Calculated properties

formula; symmetry; method; bulk modulus [GPa]; experiment
rhombohedral Y2Ir3Al; #166; r²SCAN; 172; -
BiMnO3; Pnma; r²SCAN+U; 150; -
tetragonal NbO2; #88; r²SCAN; 229; NbO2 (phase not stated): bulk modulus 236 GPa (298 K, adiabatic)
trigonal Ca3Au2Zn2P4; #164; r²SCAN; 76; -
rhombohedral Y2CrIr3; #166; r²SCAN; 174; -
hexagonal Sc4C2SbTe; #187; r²SCAN; 106; -
Ti3PtAl2C; Fd-3m; r²SCAN; 180; -
monoclinic Mn2SiF8; #12; r²SCAN+U; 93; -
Cr23C6-type Ni20Al3B6; -; r²SCAN; 239; -
Sb3O4Cl; P2/c; r²SCAN; 38; -
tetragonal Sr2SmCu2NbO8; #140; r²SCAN; 145; -
tetragonal Y2Au3Zn4Ga; #115; r²SCAN; 101; -
tetragonal Y2AuSb4; #115; r²SCAN+rVV10; 75; -
Ca3N2; Ia-3; r²SCAN; 73; -
Sr3Se2S; Immm; r²SCAN+rVV10; 49; -
monoclinic BiIrF8; #11; r²SCAN+rVV10; 35; -